Formula; Symmetry; Theory; Result
Sc₅Zn₃; #123; r²SCAN; "elastic constant (C11) 114 GPa; elastic constant (C12) 50.2 GPa; elastic constant (C13) 55.3 GPa; elastic constant (C33) 98.6 GPa; elastic constant (C44) 68.8 GPa; elastic constant (C66) 54.4 GPa"
ZrCo₄Cu; #216; r²SCAN; "site moments (Zr) -0.41 μB; site moments (Co) 1.72 μB; site moments (Cu) -0.05 μB"
Pt2RhSi; C2/m; r²SCAN; "absorption of a small sphere in water (400 to 700 nm) 12 μm²/μm³; absorption of a small sphere in water (700 to 1350 nm) 3.7 μm²/μm³"
LaTaN2; Pnma; r²SCAN; "shear modulus 121 GPa; Young's modulus 304 GPa; Poisson ratio 0.26; density 10.3 g/cm³; hydrostatic bulk modulus 206 GPa; universal anisotropy index 0.17"